DFT results

Ge₄SeS₃ [P1̄], ruthenium-on-germanium substitution, chemically ordered alloy, 2i site, 3 S neighbors, mean bond length 2.44 Å | r²SCAN+rVV10 | shortest Ru–S separation, defect charge 0 2.37 angstrom | off-center distance of the Ru dopant, charge state 0 0.91 angstrom | shortest Ru–S separation, defect charge -1 2.36 angstrom | off-center distance of the Ru dopant, charge state -1 0.92 angstrom